Calculated properties

formula; space group; functional; result
monoclinic K2CaSnS4; P2/m; vdW-DF2; formation energy -1.49 eV atom⁻¹
tetragonal Al2SbAs; P-4m2; DFT-r2SCAN; "maximum zone-centre vibrational frequency of the computational cell 376.0 1/cm; formation energy referenced to the F-43m phases of AlAs and AlSb 38.50 meV/atom"
tetragonal HfPd; P4/nmm; DFT-HSE06; lowest zone-center optical phonon frequency (negative if imaginary) 106.5 1/cm
K3Au2Br; P4/mmm; HSE12; computed E_gap 0.41 eV